Simulation summary

Interstitial Co in zinc-blende GaAs [F-43m] (charge +1, spin 1, about Td symmetry, nucleus: Co with 4 Ga at 2.57 Å and 6 As at 2.83 Å, part of the defect and with the most spin) was studied in r2SCAN on HSE06 geometries (remark: not checked against measurements), where its ⁵⁹Co nuclear quadrupole coupling constant equals 0.00 MHz.